First-principles data

## SnCaBa2Se3S [Pm, #6]
DFT-r2SCAN results
theoretical bandgap energy: 1.8 eV

## Ca2LaO2 [R-3m]
r2SCAN+D3(BJ) results
lowest optical phonon frequency at Γ (imaginary shown as negative): 106.5 cm⁻¹